With harmonic transition-state theory on optB88-vdW//rev-vdW-DF2, we obtain for the surface dissociation step CH3CH(CH3)NC(CH3)N* + * → CH3CH(CH2)NC(CH3)N* + H* on Al/Co-terminated CoAl(110) (remark: the same calculation in rev-vdW-DF2 missed its lab check on barriers) a log10 of the forward rate constant in s⁻¹ (200 °C) of 5.6, a log10 of the forward rate constant in s⁻¹ (300 °C) of 6.7, a log10 of the forward rate constant in s⁻¹ (400 °C) of 7.4 and a log10 of the backward rate constant in s⁻¹ (300 °C, per site at unit coverages) of 4.5.
Calculations on the reaction [C7H5O2]* + MoO2Cl2 → Cl* + [C7H5O2]MoO2Cl at a full inhibitor layer of benzoic acid (bound by PhCOOH + NH2* → C7H5O2* + NH3; 4.3 per nm²), less one molecule per cell, on amorphous Si3N4 with 4.3 NH2 and 4.3 NH per nm² (1.16 nm² cell, gas at 10 Pa) with transition-state theory on rev-vdW-DF2//r2SCAN+rVV10 (remark: not checked against measurements; from a constrained structure, not a true saddle; its edge-sharing tetrahedra may be unusually reactive; one patch of a glass that a learned potential made; the slab has a lower form; the true top may be higher; with estimated vibrations) yield a log10 of the net rate per site in s⁻¹, ignoring competing reactions (250 °C) of -10.2, a log10 of the net rate per site in s⁻¹, ignoring competing reactions (400 °C) of -8.0 and a log10 of the net rate per site in s⁻¹, ignoring competing reactions (550 °C) of -6.6.